{"compound": "hexagonal Sc2AgSe", "space_group": "#194", "method": "DFT-r2SCAN", "incompressibility [GPa]": 79}
{"compound": "LaMgPdSi2", "space_group": "P4/nmm", "method": "DFT-r2SCAN", "incompressibility [GPa]": 90}